Calculations on Mn7Ti2O18 (C2/m) (double counting: following, kelvin: 600) with PBEsol+DMFT at 600 K, paramagnetic yield a paramagnetic DMFT band gap of 1.8 eV, a largest long-lived local moment along one axis in paramagnetic DMFT of 2.94 μB and a largest DMFT instantaneous on-site magnetic moment (z component) of 3.15 μB.
With r²SCAN, we obtain for LiGdTi2O6 (Cmc21) a K0 of 141 GPa.
With HSE06, we obtain for Ir2B (P4_2/mnm) a maximum local magnetic moment of 0.30 μB and a magnetisation μ0M of 0.22 T.
Calculations on As2Te5 (Fdd2) with r2SCAN+rVV10 yield a net magnetization of 0.00 μ_B/atom.
Calculations on CuGe2P3 (Cc) (temperature: 600, bands: hse06, carriers: electrons, doping: 19) with AMSET without the carriers' screening of phonons (r2SCAN's bands fitted to HSE06's, with spin-orbit coupling) yield a fraction of electron scattering due to polar phonons in the pure crystal at 600 K of 73 %, a Fröhlich scattering rate for electrons in the pristine material at 600 K of 7.4 per ps and an n-type Seebeck coefficient S (10¹⁹ cm⁻³, 600 K, AMSET) of -255 uV/K.
With PBEsol, with HSE06's band energies, we obtain for AlVO4 (Cmcm) (carriers: holes) a mobility of holes along the most favourable axis, computed using full matrix elements of 36 cm2/V·s, a hole weighted mobility μw (mobility × DOS mass^(3/2)) of 71 cm2/V·s, a momentum relaxation time τm for holes of 27 fs, a p-type Seebeck coefficient magnitude predicted by that model for 10¹⁸ carriers/cm³ of 530 uV/K, an acoustic scattering fraction of the p-type resistivity ρac/ρ (nearest 5%) of 5 % and a m*_DOS,h (HSE06 bands) of 2.02 mₑ.
Calculations on Cu3ScO6 (Cmmm) with r2SCAN+U yield a crystal density of 5.41 g/cc and an E_compound − E_competing phases of 123 meV per atom.
Calculations on BaSrAlTaO6 (F-43m) (temperature: 300) with HSE06 yield a HSE06 lattice thermal conductivity κ_lat in the c direction at 300 K from the phonon Boltzmann equation of 7.09 W/mK.
Calculations on GeSe (P213) with r2SCAN+rVV10 yield a net magnetization of 0.00 μ_B/atom.
Calculations on NaLi2Zr3Se4S2 (Fddd) with r²SCAN yield a mean atomic volume of 19.6 A^3/atom.
With rev-vdW-DF2, we obtain for ZnAs2Cl2 (R-3m) an enthalpy of formation of -0.73 eV/atom.
With r²SCAN, we obtain for a (111)-oriented surface of ScZrPd6 (P4/mmm) an electron work function of 4.27 eV.